formula	symmetry	case	functional	remark	result
O12 Pb2 Sr1 W2 Zn3	#142	-	r2SCAN+U	-	modulus of elasticity in shear 54 GPa; modulus of elasticity in tension 142 GPa
CuAu-type CuGaS$_{2}$	-	-	r2SCAN meta-GGA	-	total magnetic moment per atom 0.0 μB/atom
Cu4 S1 Se3	#156	-	r2SCAN+rVV10	-	mass per unit volume 5.75 g/cm³; ΔE vs. competing phases 100 meV atom⁻¹; cohesion energy 3.58 eV per atom; DOS at the Fermi level 0.61 per eV per atom
TlBaO3	Imma	-	r2SCAN meta-GGA	-	total magnetic moment per atom 0.0 μB/atom
Al4 O9 Rh2	#182	-	Boltzmann equation in r2SCAN	-	off-diagonal share of the lattice thermal conductivity at 300 K from r2SCAN Boltzmann transport 3.02 %; lattice thermal conductivity anisotropy ratio κ$_{max}$/κ$_{min}$ at 300 K (BTE, r2SCAN) 1.42; lowest principal lattice thermal conductivity at 300 K from the phonon Boltzmann equation with r2SCAN force constants 23.44 W/(m·K); mean relative phonon linewidth at 300 K (BTE, r2SCAN) 0.86 %; orientationally averaged κ$_{lat}$ at 300 K from r2SCAN 30.1 W/(m·K)
Re1 Te2 Zr6	#189	-	r2SCAN+rVV10	-	formation enthalpy -0.6 eV per atom
YScZr2N4	P4/mmm	spin-orbit: if heavy	r2SCAN meta-GGA	-	ρ$_{el}$-ph (T = 300 K, lowest-resistivity direction) 15.53 μΩ cm; electrical resistivity anisotropy ratio (max/min) 1.09; r2SCAN Ziman electron-phonon resistivity at 77 K, SOC-corrected where applicable 1.10 μΩ cm; (1/ρ)(dρ/dT) of the phonon-limited resistivity at 300 K in r2SCAN with any SOC correction 0.453 % per K; electron transport relaxation time τ$_{tr}$ at 300 K (Drude model, r2SCAN, incl. any SOC correction) 8.6 fs; r2SCAN plasma energy including any spin-orbit correction 5.96 eV
Gd2MgBe2Si2O10	P21/c	-	r2SCAN meta-GGA	the magnetic order is undecided	largest local moment 6.88 μ_B; J$_{s}$ 0.00 T; E(lowest non-FM order) − E(FM) 0.0 meV per magnetic atom